Simulation summary

| Formula | Case | Method | Remark | Neutral HfF removal energy at frozen geometry [eV] |
|---|---|---|---|---|
| a-HfO₂ with 6.7 OH per nm², modified by swapping OH for F at 1.7 per nm² | recoil ejection of HfF from the surface, whole HfF group kicked along the outward surface normal, 5 Hf–O bonds to the surface, group's Hf atom 3.22 Å below the topmost atom, 1.19 nm² cell, 0 K | r2SCAN+rVV10 on r2SCAN geometries | not checked against measurements; a learned potential made the glass | 20.13 |